sulfur diffusion along the (11$\bar{2}$2)[1$\bar{1}$00] symmetric tilt grain boundary in hexagonal close-packed ruthenium by r²SCAN (remark: this method missed its lab check) => E$_{seg}$ relative to the most stable bulk Ru site (negative = bound) -0.88 eV